DFT results

When interstitial O at the interfaces of SiO<sub>2</sub> with both polar surfaces of 4H-SiC (2.2 Å into the 4H-SiC from interface 2, the C face, (000-1), of 4H-SiC against SiO2, bonded to 3 Si at charge +2, bonded to 1 C + 2 Si at charge -2) is calculated with r²SCAN (remark: one site in one model; includes a wider rearrangement of the stack; involves a charge that breaks a bond of the interface's own; the defect moves or rebonds away from this site; its depth differs with its charge; the same calculation in HSE06 missed its lab check), the transition level above valence band of 4H-SiC (+2/+1) is 0.44 eV and the transition level above valence band of 4H-SiC (+1/0) is 1.37 eV.